First-principles data

* single-layer MoSi2N4/Ti3C2Cl2: r2SCAN+rVV10 with HSE06 band edges (remark: this method failed a lab check: a barrier's change between two contacts, against spectra) Schottky barrier to the conduction band 1.24 eV, Schottky barrier to the valence band 1.14 eV